Computed values

Sr5Ga2As6 (space group Pbam) | r²SCAN+rVV10 | mean net atomic charge of Sr from Bader analysis 1.41 e | mean net atomic charge of Ga from Bader analysis 0.50 e | mean net atomic charge of As from Bader analysis -1.34 e
sodium manganese selenide (Na₂Mn₂Se₃) (space group C2/c) | DFT (r2SCAN) | Mn 3d electron count per atom (filled states) 5.4 | DOS-weighted average of E − E_VBM over occupied Mn 3d states -2.48 eV | Se 4p electron count per atom (filled states) 5.1 | DOS-weighted average of E − E_VBM over occupied Se 4p states -2.20 eV
Ca-Au-Ga-Sn compound Ca₂Au₃Ga₄Sn (space group P-4m2) | DFT (r2SCAN) | Drude plasma energy ħΩ_p 5.36 eV | rms electron group velocity at EF 7.99 ×10⁵ m/s | ρ0 × λ 14.1 ×10⁻¹⁶ Ω m² | ωp,min 4.37 eV | ωp,max 5.79 eV | ρλ product along the best axis 12.1 ×10⁻¹⁶ Ω m²
bismuth indium selenide (BiInSe₂) (space group C2/m) | r²SCAN+rVV10 | modulus of rigidity 12.1 GPa | Young's modulus E 33.1 GPa | ν 0.36 | calculated density 6.63 g/cm3 | B 37.3 GPa | universal elastic anisotropy (AU) 13
Y-Mg-Pt compound YMg₄Pt₂ (space group P4₂/mnm) | DFT (r2SCAN) | density of states at the Fermi level 0.51 per eV per atom
calcium cobalt oxide (CaCo₄O₈) (space group C2/m) | hybrid DFT (HSE06) | maximum magnitude of the atomic-sphere moment μ(Co) 0.41 μB | maximum magnitude of the atomic-sphere moment μ(O) 0.38 μB
La-Sc-Ni-Ga compound LaScNi₄Ga₂ (space group P-6m2) | DFT (r2SCAN) | Ni 3d electron count per atom (filled states) 8.9 | Ni 3d-band center vs. EF (occupied states) -1.91 eV | Ga 4s electron count per atom (filled states) 1.3 | Ga 4s-band center vs. EF (occupied states) -7.19 eV | Ga 4p electron count per atom (filled states) 2.6 | Ga 4p-band center vs. EF (occupied states) -3.08 eV
Zr-Pt-Cu compound ZrPt₂Cu₂ (space group C2/m) | DFT (r2SCAN) | mean Bader atomic volume of zirconium 12.2 Å^3 | mean Bader atomic volume of platinum 19.2 Å^3 | mean Bader atomic volume of copper 12.1 Å^3
bismuth nickel aluminum oxide (Bi₂NiAlO₆) (space group R3) | DFT (r2SCAN) | ⟨μ_spin(Ni)⟩ including induced moments 2.24 μB
FrCm(SO₄)₂ (space group P-3) | r²SCAN shifted to the HSE06 gap | threshold energy for direct absorption of 1 per micrometer 7.22 eV | theoretical absorption onset energy minus bandgap 0.42 eV | threshold energy for direct absorption of 10 per micrometer 7.96 eV | direct-transition absorption coefficient α(589 nm) 0.00 per μm | ideal solar conversion efficiency of a 0.5 micron thick PV cell without phonon-assisted absorption 0.0 %
Mo-Co-Rh compound MoCoRh₂ (space group Cmcm) | DFT (r2SCAN) | modulus of rigidity 122 GPa | Young's modulus E 316 GPa | ν 0.30 | calculated density 11.2 g/cm3 | B 259 GPa | universal elastic anisotropy (AU) 0.22
Ti2Co3Pt3 (space group Pmmm) | DFT (r2SCAN) | density of states at the Fermi level 0.30 per eV per atom
Sr-Ca-Mg compound Sr₃CaMg₃ (space group Cmmm) | DFT (r2SCAN) | imaginary dielectric function ε2 (interband only) at 0.5 eV 71 | imaginary dielectric function ε2 (interband only) at 0.75 eV 30 | imaginary dielectric function ε2 (interband only) at 1 eV 19 | imaginary dielectric function ε2 (interband only) at 1.25 eV 11 | imaginary dielectric function ε2 (interband only) at 1.5 eV 8.9 | imaginary dielectric function ε2 (interband only) at 2 eV 5.8
Sc-Ti-Sn compound Sc₂Ti₃Sn₄ (space group P2₁/c) | DFT (r2SCAN) | average volume per atom 21.1 Å³/atom
La-Ni-Sn compound La₃Ni₃Sn (space group P6₃/m) | DFT (r2SCAN) | formation energy -0.47 eV atom⁻¹
Na2PbP4O12 (space group P4/nbm) | DFT (r2SCAN) | mean net atomic charge of Na from Bader analysis 0.91 e | mean net atomic charge of Pb from Bader analysis 1.60 e | mean net atomic charge of P from Bader analysis 3.85 e | mean net atomic charge of O from Bader analysis -1.57 e